First-principles data

HfLa2Pt4Sc2Zr (space group C222); optB88-vdW; N(E) within ~0.4 eV of E_F: 0.846 states/eV per atom
Hf4Zn (space group Fmmm); GGA-PBEsol; N(E) within ~0.4 eV of E_F: 1.054 states/eV per atom
LaPd5 (space group Cmmm); optPBE-vdW; N(E) within ~0.4 eV of E_F: 0.730 states/eV per atom
Co8MoNbW2 (space group P3m1), neutral vacant W site (VW) (next to 12 Co, 1 Mo and 3 W), 36-atom supercell; GGA-PBEsol; N(E) within ~0.4 eV of E_F: 1.474 states/eV per atom; electron spin polarization in an energy window around E_F: -1.26 %; net spin magnetisation per cell: 1.52 μ_B; largest atomic spin magnetic moment: 0.139 μ_B
Ta6AlGe (space group Pm-3), neutral Al-on-Ge antisite, 32-atom cell; GGA-PBEsol; N(E) within ~0.4 eV of E_F: 1.089 states/eV per atom
La4Sn3 (space group I-43d); GGA-PBEsol; N(E) within ~0.4 eV of E_F: 0.705 states/eV per atom; G_Hill: 27.94 GPa; Hill-averaged Young's modulus: 70.75 GPa; elastic stiffness constant C11: 100.9 GPa; elastic stiffness constant C12: 25.18 GPa; elastic stiffness constant C44: 22.77 GPa
AgHf5Sn3 (space group P63/mcm), Ti atom occupying a Hf lattice site (TiHf) (7-fold site), 1 in every 20 substituted; HSEsol; N(E) within ~0.4 eV of E_F: 0.543 states/eV per atom
Heusler ScPd2Sn (space group Fm-3m), W substituting for Sc, 1 in 8; HSE06 hybrid DFT; N(E) within ~0.4 eV of E_F: 0.308 states/eV per atom
N4Ta3Ti5 (space group P4mm), Zr atom occupying a Ti lattice site (ZrTi) (site 1 of 5), 1 in every 20 substituted; r2SCAN meta-GGA; N(E) within ~0.4 eV of E_F: 0.646 states/eV per atom
AgAlMg6 (space group Fmmm); TASK; N(E) within ~0.4 eV of E_F: 0.333 states/eV per atom
Ga3NiPt4Y2 (space group C222), Al atom occupying a Pt lattice site (AlPt) (site 2 of 3), 1 in every 12 substituted; SG4; N(E) within ~0.4 eV of E_F: 0.592 states/eV per atom
La3CSb (space group P63/mmc); GGA-PBEsol; N(E) within ~0.4 eV of E_F: 0.795 states/eV per atom
Pd3CuGa2 (space group C2/c); BEEF-vdW; N(E) within ~0.4 eV of E_F: 0.264 states/eV per atom
RuV2 (space group I4/mmm), neutral vacant Ru site (Va_Ru), 27-atom supercell; r2SCAN meta-GGA; N(E) within ~0.4 eV of E_F: 0.808 states/eV per atom
CaHf2N4Sc (space group Imma); GGA-PBEsol; N(E) within ~0.4 eV of E_F: 0.159 states/eV per atom; G_Hill: 164.4 GPa; Hill-averaged Young's modulus: 392.3 GPa; Poisson's ratio (Voigt–Reuss–Hill average): 0.193; aggregate compressional wave velocity V_P: 7.059 km s⁻¹; v_t (polycrystal): 4.353 km s⁻¹
Al3Fe5 (space group Im-3m), Si atom occupying an Al lattice site (SiAl), 1 in every 12 substituted; GGA-PBEsol; N(E) within ~0.4 eV of E_F: 0.979 states/eV per atom; electron spin polarization in an energy window around E_F: -24.25 %; net spin magnetisation per cell: 16.02 μ_B; largest atomic spin magnetic moment: 2.173 μ_B